{"compound": "MnFe4B2Si", "space_group": "I4/mcm, No. 140", "method": "TPSS", "N(E) within ~0.4 eV of EF [states/eV per atom]": 0.756, "spin polarization P close to the Fermi level [%]": -18.75, "highest spin magnetic moment among all atomic sites [μ_B]": 2.143}
{"compound": "ε-Hf3N2", "method": "r²SCAN", "N(E) within ~0.4 eV of EF [states/eV per atom]": 0.292}
{"compound": "PbHCl", "space_group": "P63/mmc", "system": "neutral F interstitial, 24-atom cell", "method": "r²SCAN", "N(E) within ~0.4 eV of EF [states/eV per atom]": 0.119}
{"compound": "WTiN2", "space_group": "P-3m1, No. 164", "method": "r²SCAN", "N(E) within ~0.4 eV of EF [states/eV per atom]": 0.269}
{"compound": "ScN", "space_group": "I4/mmm", "system": "O substituting for N, under -1% of biaxial strain in the (001) plane, 1 in 16", "method": "GGA-PBEsol", "N(E) within ~0.4 eV of EF [states/eV per atom]": 0.069}
{"compound": "Cu7Zn", "space_group": "P2/m", "method": "r²SCAN", "N(E) within ~0.4 eV of EF [states/eV per atom]": 0.293}
{"compound": "hexagonal TaSi2", "method": "r2SCAN+rVV10", "N(E) within ~0.4 eV of EF [states/eV per atom]": 0.292}
{"compound": "LiAg7", "space_group": "Fm-3m, No. 225", "system": "Cu incorporated on the Ag sublattice (Cu_Ag) (next to 12 Ag), site fraction 1/28", "method": "DFT-LDA", "N(E) within ~0.4 eV of EF [states/eV per atom]": 0.285}
{"compound": "HfZrV2S8", "space_group": "C2/m, No. 12", "method": "r²SCAN", "N(E) within ~0.4 eV of EF [states/eV per atom]": 0.401, "spin polarization P close to the Fermi level [%]": 85.21, "highest spin magnetic moment among all atomic sites [μ_B]": 1.223}
{"compound": "CaPd2Ge2", "space_group": "I4/mmm, No. 139", "system": "Sr incorporated on the Ca sublattice (Sr_Ca), site fraction 1/5", "method": "GGA-PBEsol", "N(E) within ~0.4 eV of EF [states/eV per atom]": 0.521}
{"compound": "Cd3SnS4", "space_group": "Cmmm, No. 65", "system": "As incorporated on the S sublattice (As_S) (next to 4 Cd and 2 Sn), 6.25% As-doped", "method": "GGA-PBEsol", "remark": "doubtful: the average over energy may be far from the value at the Fermi level itself, and can even change the other way", "N(E) within ~0.4 eV of EF [states/eV per atom]": 0.157}
{"compound": "PdTe2", "space_group": "P-3m1, No. 164", "system": "neutral Te vacancy (V_Te), 27 atoms per supercell", "method": "r²SCAN", "N(E) within ~0.4 eV of EF [states/eV per atom]": 0.487}
{"compound": "LaTe3", "system": "ultrathin sheet", "method": "GGA-PBEsol", "N(E) within ~0.4 eV of EF [states/eV per atom]": 0.706}
{"compound": "Ti2CN", "space_group": "Pmmn, No. 59", "system": "neutral H interstitial (H_i), 32 atoms per supercell", "method": "r2SCAN+rVV10", "N(E) within ~0.4 eV of EF [states/eV per atom]": 0.289}
{"compound": "TaWMo2S8", "space_group": "Pmm2, No. 25", "system": "neutral Mo on the S site (Mo_S) (next to 2 Mo and 1 W), 24 atoms per supercell", "method": "DFT-LDA", "N(E) within ~0.4 eV of EF [states/eV per atom]": 0.303}
{"compound": "Y3ScCu4", "space_group": "Im-3m", "system": "Ca substituting for Sc, 1 in 4", "method": "GGA-PBE", "N(E) within ~0.4 eV of EF [states/eV per atom]": 0.748}
{"compound": "Sn2Pb3Ge5", "space_group": "R3m, No. 160", "system": "Bi incorporated on the Sn sublattice (Bi_Sn) (site 1 of 2), 25% Bi-doped", "method": "GGA-PBEsol", "N(E) within ~0.4 eV of EF [states/eV per atom]": 0.205}
{"compound": "ordered Ta0.5Nb0.5C", "space_group": "R-3m, No. 166", "system": "Si incorporated on the C sublattice (Si_C), site fraction 1/14", "method": "r²SCAN", "N(E) within ~0.4 eV of EF [states/eV per atom]": 0.315}
{"compound": "HfTaPd2Si4", "space_group": "Pm, No. 6", "system": "Pt incorporated on the Pd sublattice (Pt_Pd) (site 1 of 2), ε_biaxial = -1%, strain plane (100) in the ordered-cell basis, Pt doping level 25%", "method": "LAK", "N(E) within ~0.4 eV of EF [states/eV per atom]": 0.342}
{"compound": "PtZn2", "space_group": "Fm-3m, No. 225", "system": "neutral N interstitial (N_i), 24 atoms per supercell", "method": "GGA-PBE", "N(E) within ~0.4 eV of EF [states/eV per atom]": 0.303}
{"compound": "Nb2CSn MAX phase", "space_group": "P63/mmc", "system": "N substituting for C, 25% N", "method": "optB88-vdW", "N(E) within ~0.4 eV of EF [states/eV per atom]": 0.535}
{"compound": "WIr3O8", "space_group": "Cmmm, No. 65", "method": "GGA-PBE", "N(E) within ~0.4 eV of EF [states/eV per atom]": 0.439}
{"compound": "C15 ZrMo2", "space_group": "Fd-3m", "system": "Ti substituting for Zr, 1 in 8", "method": "r²SCAN", "N(E) within ~0.4 eV of EF [states/eV per atom]": 0.573}
{"compound": "Ba2Cu2PSb", "space_group": "P-6m2, No. 187", "system": "Te incorporated on the Sb sublattice (Te_Sb), site fraction 1/4", "method": "GGA-PBEsol", "remark": "doubtful", "N(E) within ~0.4 eV of EF [states/eV per atom]": 0.299}